{"formula": "Ba3La2Ti2Nb2O15", "sg": "P321", "case": "no spin", "xc": "r2SCAN meta-GGA", "ρ [g cm⁻³]": 6.22, "E_coh per atom [eV per atom]": 6.67}
{"formula": "MnFe3Al4", "sg": "I4/mmm", "case": "(110) surface, slab: large", "xc": "RPBE", "DFT-RPBE adsorption energy E_ads of H [eV]": -0.33, "DFT-RPBE adsorption energy E_ads of S [eV]": -1.69, "RPBE adsorption energy difference E_ads(H) − E_ads(S) [eV]": 1.37}
{"formula": "Zr3Pd4", "sg": "R-3", "xc": "r²SCAN+rVV10", "ρ [g cm⁻³]": 9.29, "decomposition energy (negative if stable) [meV/atom]": 18, "E_coh per atom [eV per atom]": 5.82, "density of states at the Fermi energy [per eV per atom]": 0.55}
{"formula": "TmPdGa2", "sg": "Cmcm", "xc": "r2SCAN meta-GGA", "incompressibility [GPa]": 113}
{"formula": "KCo2Si2", "sg": "I4/mmm", "xc": "r2SCAN meta-GGA", "formation enthalpy [eV per atom]": -0.1}
{"formula": "LaY3Sc4O12", "sg": "Pm", "xc": "r2SCAN meta-GGA", "incompressibility [GPa]": 175}
{"formula": "ScHf5N4", "sg": "C2/m", "xc": "r2SCAN meta-GGA", "elongation of the equilibrium crystal shape": 1.01, "equilibrium morphology flatness": 1.033, "area fraction of the dominant facet family in the Wulff shape [%]": 59, "Wulff-shape surface energy Σγ_hkl A_hkl/ΣA_hkl [J/m2]": 1.77, "formation energy of a 5 nm nanoparticle [eV per atom]": -1.369, "degree of sphericity of the equilibrium crystal habit": 0.84}
{"formula": "CaGeSe2", "sg": "Pm", "xc": "HSE06 hybrid DFT", "calculated band gap [eV]": 1.1}
{"formula": "Pb18MnTiO22", "sg": "I4", "case": "(112) surface", "xc": "r²SCAN+rVV10", "specific surface energy [J/m2]": 0.6}
{"formula": "V15SbP64", "sg": "C2", "xc": "r2SCAN meta-GGA", "incompressibility [GPa]": 83}
{"formula": "YFeB2", "sg": "Pnma", "xc": "r2SCAN meta-GGA", "formation enthalpy [eV per atom]": -0.4}
{"formula": "In2Ir2O7", "sg": "Fd-3m", "xc": "r2SCAN meta-GGA", "cell volume per atom [Å3/atom]": 11}
{"formula": "BaAgInSn2", "sg": "I4mm", "xc": "r²SCAN+rVV10", "calculated band gap [eV]": 0.0}
{"formula": "Si3Te2Se", "sg": "P-3m1", "xc": "r²SCAN+rVV10", "cell volume per atom [Å3/atom]": 23}
{"formula": "FeNi3Be2", "sg": "P4/mmm", "xc": "r2SCAN meta-GGA", "shear modulus μ [GPa]": 114, "tensile modulus [GPa]": 286}
{"formula": "Li3BS3", "sg": "Pnma", "xc": "HSE06 hybrid DFT", "formation enthalpy [eV per atom]": -1.1}